DFT results

We ran B3LYP-D4/C-PCM on the third transition state in the aqueous cleavage of the Zr-O bond of Zr(OH)2F-OZr(OH)3 (a cluster model of ZrO2) by HF with H3O⁺ (3 further explicit waters, etchant at 1 mol/L, its parts already together, a path on which the metal first binds the new group; at this point: Zr-O breaks) and found that its interatomic distance r(Zr-O) for the bond to the departing group is 3.098 Å and its imaginary frequency magnitude is 108 cm-1.

We ran ωB97X-D3(BJ) on the gas-phase conversion of Zr(OH)F₃ to Zr(OH)₂F₂ via protonolysis by H₂O with release of HF and found that its Zr-O bond length in the first product (bond formed by the reaction) is 1.91 Å, its Mayer bond order (MBO) of the newly formed Zr–O bond in the first product is 0.93, its Hirshfeld stockholder charge on the first product's zirconium atom is 0.96 e, its r_H–F (new bond in product 2) is 0.93 Å and its MBO(H–F) for the new bond in the second product is 0.97.

We ran B3LYP-D4/C-PCM on the transition state for hydrolysis of the Zr-O bond of the Zr(OH)₃-OZr(OH)₃ cluster model of ZrO₂ in water (3 further explicit waters, in pure water, hydrolysis; at this point: Zr-O breaks) and found that its interatomic distance r(Zr-O) for the bond to the departing group is 2.759 Å and its imaginary frequency magnitude is 56 cm-1.